Simulation summary

| formula | space group | system | functional | remark | surface energy [J/m2] |
|---|---|---|---|---|---|
| rhombohedral Mo6Cr7(10-11) | R-3m | 4.1 Å slab | r2SCAN | doubtful | 2.95 |